DFT results

We ran PBEsol on HSE06 geometries on an N dangling bond (backed by two Si) (charge 0; spin moment 1 μB; 3.4 Å into the amorphous Si3N4 from the interface at the N face (000-1) of Al0.25Ga0.75N; nearest its centre are N at 0.0 Å, Si at 1.7 Å and Si at 1.8 Å) in a stack of slab of Al0.25Ga0.75N with Si3N4-covered polar faces (remark: atoms' shifts narrowly missed their lab check; one small model of the interface) and found that its initial-state contribution to the defect-induced N 1s binding-energy shift ΔE_B of an individual atom 2.8 Å from the defect center (algebraically lower of 2 distinct shifts at that distance) is -0.12 eV, its initial-state contribution to the defect-induced N 1s binding-energy shift ΔE_B of an individual atom 2.8 Å from the defect center (algebraically higher of 2 distinct shifts at that distance) is 0.07 eV, its initial-state Si 2p BE with the defect minus that without it, for one atom 3.0 Å from the defect center is -0.09 eV, its initial-state N 1s BE with the defect minus that without it, for one atom 3.0 Å from the defect center is -0.11 eV, its initial-state Si 2p BE with the defect minus that without it, for one atom 3.1 Å from the defect center is 0.01 eV and its initial-state N 1s BE with the defect minus that without it, for one atom 3.2 Å from the defect center is -0.07 eV.